Calculated properties

non-crystalline In-Ga oxide of metal composition In:Ga = 1:1, nearest metal to an H on metal at an O vacancy holding two H (charge 0); r2SCAN ΔSCF (remark: not checked against measurements; a learned potential made the glass; some sites include a lasting rearrangement of the glass); core-level Ga 2p binding-energy shift (relative to its element's mean in the defect-free film, mean over 9 sites where that is Ga) -0.11 eV; core-level Ga 2p binding-energy shift (relative to its element's mean in the defect-free film, lowest of 9 sites where that is Ga) -0.43 eV; core-level Ga 2p binding-energy shift (relative to its element's mean in the defect-free film, highest of 9 sites where that is Ga) 0.23 eV; scatter (1σ) of the core-level Ga 2p binding-energy shift (over 9 sites where that is Ga) 0.23 eV; core-level Ga 2p binding-energy shift (relative to its element's mean in the defect-free film, mean over the 6 sites where it's bonded to 3 O and 1 H) 0.01 eV; core-level Ga 2p binding-energy shift (relative to its element's mean in the defect-free film, mean over the 3 sites where it's bonded to 4 O and 1 H) -0.33 eV
Al0.25Ga0.75N grown pseudomorphically on GaN(0001), Ga atom (bonded to 3 N at 1.97 to 2.10 Å and 1 Ga at 2.67 Å; 1.8 Å from the defect's centre; 3.9 Å into the GaN from the interface at the N face (000-1) of GaN) at an N vacancy (charge -1; 3.6 Å into the GaN from the interface at the N face (000-1) of GaN) in a stack; PBEsol ΔSCF on HSE06 geometries (remark: atoms' shifts narrowly missed their lab check; one small model of the interface; the alloy is an ordered stand-in); core-level Ga 2p binding-energy shift (relative to the mean line inside the GaN without the defect) -0.79 eV; initial-state part of the Ga 2p shift (relative to the mean line inside the GaN without the defect) -0.29 eV; final-state (screening) part of the Ga 2p shift (relative to the mean line inside the GaN without the defect) -0.50 eV
amorphous mixed oxide of indium, gallium and zinc in the atomic proportions 2:3:1, Ga atom (with a share of the trapped electrons; neighbours O at 1.87, 1.89 and 1.91 Å; nearest metal In at 2.62 Å; 1.72 Å from the defect) at an O vacancy holding one H (charge -1; as H on metal; the missing O was bonded to 1 In and 2 Ga; nearest metals Ga at 1.7 Å, In at 1.8 Å, Ga at 2.1 Å, Ga at 3.0 Å and Ga at 3.5 Å); LAK ΔSCF on r2SCAN geometries (remark: not checked against measurements; a learned potential made the glass; the structure isn't a minimum in HSE06; metals trap two of the electrons, and in HSE06 such forms are almost never as stable as charge +1; includes a lasting rearrangement of the glass; without the cell's charged background, about 0.2 eV higher per unit of positive charge); core-level Ga 2p binding-energy shift (relative to its element's mean in the defect-free film) -0.51 eV
InGaZnO4 (amorphous, low density, 5.53 g/cm³), nearest metal to an H on metal at interstitial H (charge -1); LAK ΔSCF on r2SCAN geometries (remark: not checked against measurements; a learned potential made the glass; without the cell's charged background, about 0.2 eV higher per unit of positive charge; most sites include a lasting rearrangement of the glass; most sites probably have a lower form); core-level Ga 2p binding-energy shift (relative to its element's mean in the defect-free film, mean over 8 sites where that is Ga) -0.13 eV; core-level Ga 2p binding-energy shift (relative to its element's mean in the defect-free film, lowest of 8 sites where that is Ga) -0.43 eV; core-level Ga 2p binding-energy shift (relative to its element's mean in the defect-free film, highest of 8 sites where that is Ga) 0.20 eV; core-level Ga 2p binding-energy shift (relative to its element's mean in the defect-free film, mean over the 4 sites where it's bonded to 3 O and 1 H) -0.06 eV
amorphous mixed oxide of indium, gallium and zinc in the atomic proportions 1:2:1, Ga atom (neighbours O at 1.89, 1.90, 1.93 and 2.25 Å; H at 1.62 Å; nearest metal Zn at 2.91 Å; 1.62 Å from the defect) at an O vacancy holding two H (charge 0; as two H on metals; the missing O was bonded to 2 Ga and 1 Zn; nearest metals Ga at 1.7 Å, Zn at 2.6 Å, Ga at 2.6 Å, Ga at 3.1 Å and Ga at 3.1 Å); r2SCAN ΔSCF (remark: not checked against measurements; a learned potential made the glass; includes a lasting rearrangement of the glass); core-level Ga 2p binding-energy shift (relative to its element's mean in the defect-free film) 0.00 eV
non-crystalline Ga-Zn oxide of metal composition Ga:Zn = 5:1, Ga atom (neighbours O at 1.81, 1.83, 1.90 and 1.93 Å; nearest metal Ga at 2.74 Å; 2.48 Å from the defect) at interstitial H (charge +1; as a hydroxyl; nearest metals Ga at 2.5 Å, Ga at 2.5 Å, Ga at 2.8 Å, Zn at 3.1 Å and Zn at 3.3 Å); LAK ΔSCF on r2SCAN geometries (remark: not checked against measurements; a learned potential made the glass; without the cell's charged background, about 0.2 eV higher per unit of positive charge); core-level Ga 2p binding-energy shift (relative to its element's mean in the defect-free film) 0.63 eV
non-crystalline In-Ga oxide of metal composition In:Ga = 1:2, Ga atom (neighbours O at 1.87, 1.88, 1.91 and 1.98 Å; H at 1.80 Å; nearest metal In at 3.05 Å; 1.8 Å from the defect) at interstitial H (charge -1; as H on metal; nearest metals Ga at 1.8 Å, In at 2.1 Å, In at 2.4 Å, In at 3.3 Å and Ga at 3.5 Å); HSE06 ΔSCF on r2SCAN geometries (remark: not checked against measurements; a learned potential made the glass; usually not the lowest form at this charge; includes a lasting rearrangement of the glass; without the cell's charged background, about 0.2 eV higher per unit of positive charge); core-level Ga 2p binding-energy shift (relative to its element's mean in the defect-free film) -0.44 eV
non-crystalline Ga-Zn oxide of metal composition Ga:Zn = 2:1, nearest metal to an H on metal at interstitial H (charge -1); LAK ΔSCF on r2SCAN geometries (remark: not checked against measurements; a learned potential made the glass; without the cell's charged background, about 0.2 eV higher per unit of positive charge; some sites include a lasting rearrangement of the glass; most sites probably have a lower form); core-level Ga 2p binding-energy shift (relative to its element's mean in the defect-free film, mean over 24 sites where that is Ga) -0.26 eV; core-level Ga 2p binding-energy shift (relative to its element's mean in the defect-free film, lowest of 24 sites where that is Ga) -0.98 eV; core-level Ga 2p binding-energy shift (relative to its element's mean in the defect-free film, highest of 24 sites where that is Ga) 0.27 eV; core-level Ga 2p binding-energy shift (relative to its element's mean in the defect-free film, mean over the 15 sites where it's bonded to 3 O and 1 H) -0.13 eV; core-level Ga 2p binding-energy shift (relative to its element's mean in the defect-free film, mean over the 8 sites where it's bonded to 4 O and 1 H) -0.41 eV; core-level Zn 2p binding-energy shift (relative to its element's mean in the defect-free film, mean over 8 sites where that is Zn) 0.09 eV
amorphous In-Ga-Zn oxide (In:Ga:Zn = 1:4:1), Ga atom (neighbours O at 1.86, 1.86, 1.96, 1.97 and 1.99 Å; nearest metal Zn at 2.87 Å; 3.83 Å from the defect) at an O vacancy (charge +2; the missing O was bonded to 2 Ga and 1 Zn; nearest metals Ga at 2.2 Å, Zn at 2.5 Å, Ga at 2.9 Å, Ga at 3.0 Å and Ga at 3.2 Å); HSE06 ΔSCF on r2SCAN geometries (remark: not checked against measurements; a learned potential made the glass; includes a lasting rearrangement of the glass; without the cell's charged background, about 0.2 eV higher per unit of positive charge); core-level Ga 2p binding-energy shift (relative to its element's mean in the defect-free film) -0.69 eV
zinc-blende GaAs (#216), Cu atom occupying a Ga lattice site paired with an As vacancy defect (Cu(Ga)–Vac(As)), charge -1, atom: Ga with 3 As at 2.51 to 2.62 Å and 1 Ga at 2.95 Å, 2.0 Å from the defect; PBEsol ΔSCF on r2SCAN geometries (remark: such values missed their lab check, which had only other elements; one k-point can split like atoms by about 0.3 eV; less sure, as charge may have moved towards the hole); core-level Ga 2p binding-energy shift (relative to the perfect crystal) -0.38 eV
SiO2 on (1-100)-oriented GaN, Ga atom (bonded to 3 N at 1.87 to 1.89 Å; 0.0 Å from the defect's centre; 1.0 Å into the GaN from the interface) at a Ga dangling bond (backed by three N) (charge +1; 1.0 Å into the GaN from the interface) in a stack; PBEsol ΔSCF on HSE06 geometries (remark: atoms' shifts narrowly missed their lab check; one small model of the interface); core-level Ga 2p binding-energy shift (relative to the same atom without the defect) 1.79 eV; initial-state part of the Ga 2p shift (relative to the same atom without the defect) 1.89 eV; final-state (screening) part of the Ga 2p shift (relative to the same atom without the defect) -0.10 eV
a-Al2O3/a-In3GaZn2O8 stack, Ga atom (bonded to 4 O at 1.89 to 2.01 Å and 1 F at 1.95 Å; bonded to the added F; 1.1 Å into the amorphous In3GaZn2O8 from the interface) at an O vacancy with added 2 F (charge 0; 0.7 Å into the amorphous In3GaZn2O8 from the interface) in a stack; r2SCAN ΔSCF on HSE06 geometries (remark: atoms' shifts narrowly missed their lab check; one small model of the interface); core-level Ga 2p binding-energy shift (relative to the same atom without the defect) 0.33 eV